Formula  Case  Theory  Remark  Result
amorphous InGaZnO4  O vacancy (charge +1; the missing O was bonded to 2 Ga and 1 Zn; nearest metals Ga at 1.8 Å, Ga at 1.8 Å, Zn at 2.4 Å, Ga at 3.9 Å and In at 3.9 Å)  r2SCAN  not checked against measurements; a learned potential made the glass; this form is never the stable one in HSE06  root-mean-square width of the entire electron spin resonance spectrum arising from indium, gallium and hydrogen hyperfine interactions 40.9 mT; RMS field spread σ_B of the whole In, Ga and H EPR hyperfine pattern about its center of gravity (largest single-nucleus contribution excluded) 23.4 mT; spin PR (fraction of the ~170-atom supercell) 0.053
amorphous SiO2 with 4.1 OH per nm²  PCl3 adsorbed, 1.45 nm² cell, gas at 10 Pa  transition-state theory on r2SCAN+rVV10  not checked against measurements; one patch of a glass that a learned potential made; the slab has a lower form  log10 θ_eq of the intact molecule at 250 °C, neglecting reactions -6.7